clean (111) surface of iridium, surface Ir atom (bonded to 9 Ir, and to Cl and Mo of the adsorbate; 0.1 Å above the adsorbate-free surface's top heavy atom) beside reacted MoOCl4 (split into Cl3MoO (on Ir) and Cl (on Ir)), surface coverage 0.98 nm⁻² by RPBE ΔSCF on r²SCAN+rVV10 geometries (remark: its lab check passed, but had no case like this; other products may be lower) → iridium 4f7/2 electron binding energy below the Fermi level after calibration against a single experimental peak 60.55 eV, Ir 4f7/2 core-level shift with respect to the substrate line -0.26 eV